First-principles data

Task: estimate the r2SCAN+rVV10 result for SnS2 in R-3m, #166.
Answer: ratio of bulk modulus to shear modulus 1.56, compressional wave velocity 3.87 km s⁻¹, sound velocity v_T (shear mode) 2.27 km s⁻¹, mean sound speed 2.52 km s⁻¹, θ_Debye 263 K and κ_min 0.58 W/mK

Q: What does DFT-r2SCAN give for NiRuSi2 in P21 (remark: metallic, and in good metals electrons carry most of the heat)?
A: The ratio of bulk modulus to shear modulus is 2.17, the compressional wave velocity is 7.06 km s⁻¹, the sound velocity v_T (shear mode) is 3.77 km s⁻¹, the mean sound speed is 4.21 km s⁻¹, the θ_Debye is 548 K and the κ_min is 1.6 W/mK.

Task: estimate the DFT-r2SCAN result for Zr3Au2Al4 in C2/m, #12 (remark: metallic, and in good metals electrons carry most of the heat).
Answer: ratio of bulk modulus to shear modulus 1.84, compressional wave velocity 5.33 km s⁻¹, sound velocity v_T (shear mode) 2.99 km s⁻¹, mean sound speed 3.33 km s⁻¹, θ_Debye 376 K and κ_min 0.91 W/mK

Task: estimate the DFT-r2SCAN result for Rh6Ga5 in Immm, #71 (remark: metallic, and in good metals electrons carry most of the heat).
Answer: ratio of bulk modulus to shear modulus 2.21, compressional wave velocity 5.49 km s⁻¹, sound velocity v_T (shear mode) 2.91 km s⁻¹, mean sound speed 3.26 km s⁻¹, θ_Debye 401 K and κ_min 1.1 W/mK